Compound; Space group; Theory; Remark; Result
Co₂Mn₃NiO₂₄P₆; P1; r2SCAN+U; -; "Bader volume averaged over Ni sites 8.3 Å3; Bader volume averaged over Co sites 10.5 Å3; Bader volume averaged over Mn sites 6.6 Å3; Bader volume averaged over P sites 2.8 Å3; Bader volume averaged over O sites 14.4 Å3"
intermetallic V₃Mn₂Rh; P4/mmm; DFT (r2SCAN); may be wrong, to judge by measurements; "T_Curie 2280 K; mean-field estimate of the ordering temperature 3230 K; Weiss temperature -4780 K; spin wave (SW) bandwidth W_SW 883 meV"
Sr5Ge5Si2; C2/m; DFT (r2SCAN); -; "R(450 nm) 43 %; R(550 nm) 38 %; R(633 nm) 39 %; R(650 nm) 39 %"
Ba₄CoRe₂O₁₂ (barium cobalt rhenium oxide); R-3m; r2SCAN+U; -; "rigidity modulus 51.9 GPa; modulus of elasticity 134 GPa; Poisson's ratio σ 0.29; density 7.43 g cm⁻³; B 107 GPa; universal elastic anisotropy (A_U) 0.55"
C₁₆H₈Cl₂CuN₂O₄; P2₁; r2SCAN+rVV10; -; volume magnetization μ_0M 0.033 T
TlUS₃ (thallium uranium sulfide); Pm-3m; r2SCAN+rVV10; -; conduction-band effective mass 4.10 m₀
C28H26Si2; P-1; r2SCAN+rVV10; -; "electron mass 14° off the a-axis 1.6 m₀; effective electron mass along a direction 14° from [010] 6.1 m₀"
AsGaOSr; P6₃mc; r2SCAN with spin–orbit coupling; -; E_g (r2SCAN+SOC) 1.68 eV
La₃Pd₄Sb₄ (lanthanum palladium antimonide); Immm; DFT (r2SCAN); -; "Re ε_r at 633 nm wavelength 3.2; absorptive part ε_2 of the complex permittivity for 633 nm light 15"
La₃Ru₈B₆ (lanthanum ruthenium boride); Fmmm; DFT (r2SCAN); -; "Drude plasma frequency 2.87 eV; rms Fermi velocity ⟨v_F²⟩^(1/2) 2.55 ×10⁵ m/s; interconnect figure of merit ρλ 16.4 ×10⁻¹⁶ Ω m²; lowest plasma frequency ω_p 2.55 eV; largest intraband plasma frequency 3.30 eV; best-axis ρλ 12.0 ×10⁻¹⁶ Ω m²"
intermetallic Mg₃Pt₂In; Cmmm; DFT (r2SCAN); -; "R(450 nm) 58 %; R(550 nm) 60 %; R(633 nm) 65 %; R(650 nm) 68 %"
BaC₄O₁₂Zn₃; R32; r2SCAN shifted to the HSE06 gap; -; "long-wavelength limit of the optical refractive index n_∞ 1.72; optical permittivity ε_opt 2.97; real part of the complex refractive index at 589 nm 1.74; optical birefringence (λ → ∞) 0.166; birefringence value (Δn) at λ = 589 nm 0.175; Abbe no. 60"
intermetallic CaZr₂Ir₂; I4/mmm; DFT (r2SCAN); -; "11 component of the elastic stiffness tensor in Voigt notation 157 GPa; 12 component of the elastic stiffness tensor in Voigt notation 111 GPa; 13 component of the elastic stiffness tensor in Voigt notation 100 GPa; 33 component of the elastic stiffness tensor in Voigt notation 192 GPa; 44 component of the elastic stiffness tensor in Voigt notation 28.7 GPa; 66 component of the elastic stiffness tensor in Voigt notation 52.0 GPa"
K₂CrNpTe₄ (potassium chromium neptunium telluride); P2/m; r2SCAN+rVV10; -; "unsigned on-site spin magnetic moment (Cr, w/ SOC) 3.47 Bohr magnetons; unsigned on-site spin magnetic moment (Np, w/ SOC) 3.58 Bohr magnetons; net spin magnetisation including spin-orbit coupling 6.89 μB per formula unit"
IrK₂O₁₂Te₃; C2/m; r2SCAN shifted to the HSE06 gap; -; "long-wavelength limit of the optical refractive index n_∞ 2.06; optical permittivity ε_opt 4.24; real part of the complex refractive index at 589 nm 2.22; optical birefringence (λ → ∞) 0.210; birefringence value (Δn) at λ = 589 nm 0.404; direct absorption onset at α = 1 μm⁻¹ 1.93 eV"
NaBaFe2F9; P21/c; hybrid DFT (HSE06); -; "maximum absolute local magnetic moment on Fe (atomic-sphere integration) 4.07 Bohr magnetons; maximum absolute local magnetic moment on F (atomic-sphere integration) 0.12 Bohr magnetons"